Simulation summary

r²SCAN+rVV10 run on clean TiN(100) slab, Si atom (bonded to 2 F, and to N of the surface) of intact adsorbed SiF2, coverage 0.86 per nm² finished: d_Si-F = 1.72 Å, Si–N(surf) bond length = 1.80 Å, z − z(top heavy atom of the adsorbate-free surface) = 1.9 Å